r²SCAN predicts that Dy4O4Se3 (Amm2) has a nearest neighbours (Dy–O) of 2.20 Å and a nearest neighbours (Se–Se) of 2.46 Å.
r2SCAN+rVV10 predicts that Rb₄N₂Br₃ (C2/c, no. 15) has a site moments (N) of 0.15 μB.